Within r²SCAN, Ca₄SiN₄ in P-1 is found to have a density of 3.12 g/cm³, an energy above competing phases of 20 meV/atom and a cohesive energy of 4.81 eV/atom.
AuVO₄ in Imma was studied in r²SCAN, where its largest atomic moment equals 0.32 μB, its magnetisation equals 0.14 T and its lead of parallel spins over the best other order equals 248 meV per magnetic atom.